DFT results

A surface W atom (bonded to 10 W, and to F of the adsorbate; level with the adsorbate-free surface's top heavy atom; one of 3 alike) beside intact adsorbed hexafluorobutadiene on bare W(110) (coverage 0.88 per nm²) was studied in RPBE ΔSCF on r2SCAN+rVV10 geometries (remark: its lab check passed, but had no case like this; at best metastable, as a reacted form is lower), where its W 4f7/2 core-level binding energy relative to EF (calibrated against one experimental peak) equals 31.38 eV and its W 4f7/2 core-level shift with respect to the substrate line equals -0.01 eV.